{"compound": "Ir4Nb3TaLa2", "space_group": "#21", "method": "r2SCAN", "enthalpy of formation [eV atom⁻¹]": -0.64}
{"compound": "Al5As4Sb", "space_group": "I-4m2", "system": "-1% uniaxial strain along [001]", "method": "HSE06", "theoretical bandgap energy [eV]": 1.75}